| compound | space group | case | method | remark | result |
|---|---|---|---|---|---|
| rhombohedral CuAlHf<sub>2</sub>O<sub>6</sub> | R3 | - | GGA-PBE | doubtful | hole effective mass m<sub>h</sub>* harmonically averaged over directions 4.356 mₑ |
| triclinic Pt<sub>2</sub>Pd<sub>2</sub>Se<sub>6</sub>TeS | P1 | - | r²SCAN | - | hole effective mass m<sub>h</sub>* harmonically averaged over directions 0.585 mₑ |
| tetragonal BaPbMoWO<sub>8</sub> | I-4 | - | LDA+U | - | hole effective mass m<sub>h</sub>* harmonically averaged over directions 2.178 mₑ; enthalpy of mixing ΔH<sub>mix</sub> from the I-4 end members Pb<sub>2</sub>MoWO<sub>8</sub> and Ba<sub>2</sub>MoWO<sub>8</sub> 5.430 meV per atom |
| InGaSe2 | P63mc | sheet, 4 layers | GLLB-SC | - | hole effective mass m<sub>h</sub>* harmonically averaged over directions 1.612 mₑ |
| tetragonal ZrAs<sub>2</sub>S<sub>6</sub> | P4<sub>2</sub>/m | - | GGA-PBEsol | - | hole effective mass m<sub>h</sub>* harmonically averaged over directions 0.877 mₑ |
| GeCrTe3 | R-3 | sheet, 2 layers | rev-vdW-DF2 | doubtful: the gap is so narrow that the bands may be inverted | hole effective mass m<sub>h</sub>* harmonically averaged over directions 0.206 mₑ |
| orthorhombic Ge<sub>2</sub>SSe | Pmc2<sub>1</sub> | atomically thin sheet, 1L nanosheet | GGA-PBEsol | - | hole effective mass m<sub>h</sub>* harmonically averaged over directions 0.290 mₑ |
| rhombohedral BiSbI<sub>6</sub> | R3 | - | PBE+D3(BJ) | - | hole effective mass m<sub>h</sub>* harmonically averaged over directions 1.338 mₑ; Voigt–Reuss–Hill shear modulus 7.02 GPa; E<sub>Hill</sub> 17.62 GPa; elastic modulus C<sub>11</sub> 25.39 GPa; elastic modulus C<sub>12</sub> 7.86 GPa |
| monoclinic HgZn<sub>3</sub>TeSe<sub>3</sub> | Cm | - | r²SCAN | - | hole effective mass m<sub>h</sub>* harmonically averaged over directions 0.247 mₑ; enthalpy of mixing ΔH<sub>mix</sub> from the Cm end members HgZn<sub>3</sub>Se<sub>4</sub> and HgZn<sub>3</sub>Te<sub>4</sub> 16.42 meV per atom |
| GeSiP2 | Cm | - | PBEsol+D3 | doubtful: the gap is so narrow that the bands may be inverted | hole effective mass m<sub>h</sub>* harmonically averaged over directions 0.317 mₑ |
| monoclinic HfZrSe<sub>4</sub> | C2/m | atomically thin sheet, 1L nanosheet | r2SCAN+rVV10 | - | hole effective mass m<sub>h</sub>* harmonically averaged over directions 0.196 mₑ |
| monoclinic LiSiTaO<sub>5</sub> | C2/c | - | GGA-PBEsol | doubtful | hole effective mass m<sub>h</sub>* harmonically averaged over directions 3.528 mₑ |
| rhombohedral ScGaO<sub>3</sub> | R32 | - | DFT-LDA | doubtful | hole effective mass m<sub>h</sub>* harmonically averaged over directions 1.374 mₑ |
| Ga5P2As2Sb | I-4m2 | - | GGA-PBEsol | - | hole effective mass m<sub>h</sub>* harmonically averaged over directions 0.102 mₑ; Voigt–Reuss–Hill shear modulus 43.10 GPa; E<sub>Hill</sub> 107.5 GPa; elastic modulus C<sub>11</sub> 136.9 GPa; elastic modulus C<sub>12</sub> 25.16 GPa |
| trigonal Mg<sub>2</sub>CdZnO<sub>4</sub> | P3m1 | - | GGA-PBE | - | hole effective mass m<sub>h</sub>* harmonically averaged over directions 0.973 mₑ; Voigt–Reuss–Hill shear modulus 34.22 GPa; E<sub>Hill</sub> 93.00 GPa; elastic modulus C<sub>11</sub> 156.6 GPa; elastic modulus C<sub>12</sub> 84.25 GPa |
| SbBiSeTe2 | R3m | sheet, 3 layers | PBE+D3(BJ) | doubtful: the gap is so narrow that the bands may be inverted | hole effective mass m<sub>h</sub>* harmonically averaged over directions 0.315 mₑ |
| BN | P-6m2 | sheet, 1 layer | DFT-LDA | - | hole effective mass m<sub>h</sub>* harmonically averaged over directions 0.615 mₑ |
| monoclinic Ga<sub>4</sub>AlAs<sub>4</sub>Sb | Cm | - | r²SCAN | - | hole effective mass m<sub>h</sub>* harmonically averaged over directions 0.150 mₑ |
| Ca8Bi3SbO2 | Amm2 | - | rSCAN | - | hole effective mass m<sub>h</sub>* harmonically averaged over directions 0.232 mₑ |
| Cs2PbCdBr5Cl | P4/mmm | - | GGA-PBE | - | hole effective mass m<sub>h</sub>* harmonically averaged over directions 0.343 mₑ |
| Cd2ZnCl6 | C2/m | - | DFT-LDA | doubtful | hole effective mass m<sub>h</sub>* harmonically averaged over directions 1.949 mₑ |
| rhombohedral germanium selenide | - | atomically thin sheet, N = 2 layers | GGA-PBE | - | hole effective mass m<sub>h</sub>* harmonically averaged over directions 1.408 mₑ |
| tetragonal MoW<sub>3</sub>S<sub>12</sub> | P4 | - | r2SCAN+D3(BJ) | - | hole effective mass m<sub>h</sub>* harmonically averaged over directions 1.634 mₑ |
| NaInS2 | R-3m | - | GGA-PBE | doubtful | hole effective mass m<sub>h</sub>* harmonically averaged over directions 0.772 mₑ |
| BiSbN2F2 | C2/c | - | DFT-LDA | doubtful | hole effective mass m<sub>h</sub>* harmonically averaged over directions 0.733 mₑ |
| triclinic HfZrBr<sub>2</sub>Cl<sub>6</sub> | P1 | - | PBE+D3(BJ) | doubtful | hole effective mass m<sub>h</sub>* harmonically averaged over directions 2.304 mₑ |
| monoclinic Bi<sub>3</sub>SbTe<sub>6</sub> | Cm | atomically thin sheet, N = 3 layers | r2SCAN+D4 | - | hole effective mass m<sub>h</sub>* harmonically averaged over directions 0.455 mₑ |
| β-gallium(II) sulfide | P6<sub>3</sub>/mmc | atomically thin sheet, N = 2 layers | GLLB-SC | - | hole effective mass m<sub>h</sub>* harmonically averaged over directions 3.350 mₑ |
| trigonal InGa<sub>5</sub>P<sub>3</sub>As<sub>3</sub> | P31m | - | r²SCAN | - | hole effective mass m<sub>h</sub>* harmonically averaged over directions 0.193 mₑ; enthalpy of mixing ΔH<sub>mix</sub> from the P3m1 end members In<sub>2</sub>PAs and Ga<sub>2</sub>PAs 17.14 meV per atom |
| monoclinic Ga<sub>3</sub>Al<sub>3</sub>AsP<sub>5</sub> | Cm | - | GGA-PBEsol | - | hole effective mass m<sub>h</sub>* harmonically averaged over directions 0.257 mₑ; Voigt–Reuss–Hill shear modulus 47.60 GPa; E<sub>Hill</sub> 120.0 GPa; maximum phonon frequency at Γ (simulation cell) 435.0 cm⁻¹; enthalpy of mixing ΔH<sub>mix</sub> from the Cm end members GaAlAs<sub>2</sub> and GaAlP<sub>2</sub> 0.293 meV per atom; polycrystalline Poisson's ratio ν (Hill average) 0.261 |
| monoclinic Ga<sub>3</sub>AlSbPAs<sub>2</sub> | Pm | - | GGA-PBEsol | doubtful | hole effective mass m<sub>h</sub>* harmonically averaged over directions 0.291 mₑ |
| tetragonal Ca<sub>2</sub>ZnN<sub>2</sub> | I4/mmm | - | r²SCAN | - | hole effective mass m<sub>h</sub>* harmonically averaged over directions 0.796 mₑ |